First-principles data

We ran GGA-PBEsol on S substituting for As (site 2 of 3) in Al4PAs3 (space group P3m1) (1 in 12) and found that its substitution energy E_sub is 0.14 eV. We ran MACE-MPA-0+D3(BJ) (machine-learned potential) on Cu substituting for Zn in CdSnZnO3 (space group P21/m) (1 in 4) (remark: doubtful: it relaxed to a cell whose proportions differ from the given one's by over 8%) and found that its substitution energy E_sub is 1.77 eV. When Ir incorporated on the Sr sublattice (6-fold site) in tristrontium silicate (space group P4/ncc, #130) (sublattice concentration 1/12) is calculated with MS-PBEl (remark: doubtful: it includes the strain energy of another functional's geometry), the substitution energy E_sub is 8.19 eV. When Sn incorporated on the P sublattice (site 5 of 5) in InGa5P5As (space group Cm, #8) (sublattice concentration 1/15) is calculated with DFT-LDA (remark: doubtful: it includes the strain energy of another functional's geometry), the substitution energy E_sub is 1.51 eV. When N incorporated on the C sublattice (site 1 of 3) in Nb2V2C3 (space group R3m, #160) (sublattice concentration 1/12) is calculated with r2SCAN-L (remark: doubtful: it includes the strain energy of another functional's geometry), the substitution energy E_sub is -1.18 eV. We ran MACE-MPA-0 (machine-learned potential) on Gd incorporated on the Ta sublattice in double perovskite strontium aluminum tantalate (space group Fm-3m, #225) (sublattice concentration 1/4) and found that its substitution energy E_sub is 4.32 eV. When As incorporated on the Te sublattice in ZnGaAlSe3Te (space group P1, #1) (sublattice concentration 1/5) is calculated with GGA-PBEsol, the substitution energy E_sub is 1.17 eV. We ran optPBE-vdW on In incorporated on the Sn sublattice (next to 2 Ge and 2 Sn) in ordered Sn0.4Ge0.6 (space group C2, #5) (sublattice concentration 1/12) (remark: doubtful: it includes the strain energy of another functional's geometry) and found that its substitution energy E_sub is 0.31 eV.